First-principles data

Within r2SCAN+rVV10, the reaction O-Zr(C5H5)(NMe2)2* + H2O → O-Zr(C5H5)(NMe2)(OH)* + HNMe2 (co-reactant's ligand exchange; following O-H* + ZrCp(NMe2)3 → O-Zr(C5H5)(NMe2)2* + HNMe2; the grafted Zr is bonded to one O of the surface) on alpha-cristobalite SiO₂ (101) surface, single silanol coverage 4.9 /nm² (1.63 nm² cell) is found to have a TS distance between the Zr and O atoms that become bonded of 2.30 angstrom, a TS distance between the H and O atoms that become bonded of 1.58 angstrom, a TS distance between the H and N atoms that become bonded of 1.48 angstrom, a transition-state interatomic distance of the O–H bond broken in the reaction, smaller of two values of 1.00 angstrom, a transition-state interatomic distance of the O–H bond broken in the reaction, larger of two values of 1.08 angstrom and a d(Zr–N) at the TS (bond cleaved) of 2.19 angstrom.